Q: What does r2SCAN meta-GGA give for potassium hexafluorotantalate(V) (R3̄)?
A: The volume per atom is 15.0 Å³/atom.

Q: What does HSE06 hybrid DFT give for Mg₂N₃Ta (Cmc2₁)?
A: The calculated direct band gap is 4.39 eV, the crystal density is 5.71 g/cm^3 and the ΔE vs. competing phases is 54 meV per atom.